Simulation summary

GGA-PBEsol predicts that Ni3Pt4Co [P4mm] has a ρ of 16.36 g/cm³, an avg. NN distance rNN of 2.558 Å, a cell parameter a of 3.746 Å, a unit-cell parameter c of 7.345 Å and an average Co-site bond length (12 nearest neighbors) of 2.627 Å. rev-vdW-DF2 predicts that MnBr2 [C2/m] has a ρ of 4.535 g/cm³, an avg. NN distance rNN of 2.673 Å, a cell parameter a of 6.626 Å, a lattice parameter b of 3.821 Å, a unit-cell parameter c of 6.212 Å and a β angle of the conventional unit cell of 90.22 deg. As measured, MnBr2 (CdI2 type, P-3m1) has a density of 4.385 g/cm³ (298 K, pycnometry in toluene). GGA-PBE gives B1 NbC a ρ of 7.769 g/cm³, an avg. NN distance rNN of 2.238 Å, a cell parameter a of 4.476 Å and an average Nb-site bond length (6 nearest neighbors) of 2.238 Å. In the lab, it shows a density of 7.6 g/cm³ (rock-salt) and a = 4.44 Å (NaCl type). GGA-PBEsol gives Y2GaBN4 [P3m1] a ρ of 4.908 g/cm³, an avg. NN distance rNN of 1.909 Å, a cell parameter a of 3.398 Å, a unit-cell parameter c of 10.64 Å and an average Y-site bond length (4 nearest neighbors) of 2.188 Å.